DFT results

bare Cu(111), reaction [C6H4S]H* + RuO4 → [C6H4S]ORuO2(OH)* at a full inhibitor layer of benzenethiol (bound by PhSH → C6H5S* + ½ H2; 5.4 per nm²), 1.48 nm² cell by r²SCAN+rVV10 -> H–O distance between the reacting atoms in the transition state 1.51 Å, C–O distance between the reacting atoms in the transition state 1.77 Å, C–H distance between the reacting atoms in the transition state 1.17 Å
amorphous SiO2 with 4.1 OH/nm², reaction [C5H12O2Si]H* + RuO4 → [C5H12O2Si]ORuO2(OH)* at a full inhibitor layer of trimethoxy(propyl)silane (bound by Si(nPr)(OMe)3 + H* → SiC5H13O2* + CH4O; 2.8 per nm²), less one molecule per cell,, cell footprint 1.45 nm² by r²SCAN+rVV10 (remark: one patch of a glass that a learned potential made; the slab has a lower form) -> H–O distance between the reacting atoms in the transition state 1.17 Å, C–O distance between the reacting atoms in the transition state 2.68 Å, C–H distance between the reacting atoms in the transition state 1.42 Å
amorphous HfO2 with 6.7 OH/nm², reaction O-H* + HfCp(OMe)3 → O-Hf(C5H5)(OMe)2* + MeOH (HfCp(OMe)3 = (cyclopentadienyl)trimethoxohafnium) at a full inhibitor layer of bis(dimethylamino)dimethylsilane (bound by SiMe2(NMe2)2 + H* → SiC4H12N* + C2H7N; 1.7 per nm²), less one molecule per cell,, cell footprint 1.19 nm² by r²SCAN+rVV10 (remark: one patch of a glass that a learned potential made) -> reacting H-O distance at the transition state, shortest of 4 0.97 Å, longest reacting H–O distance at the TS (of 4) 2.04 Å, min of the two reacting Hf-O distances at the TS 2.07 Å, longer active Hf-O distance in the transition state 2.14 Å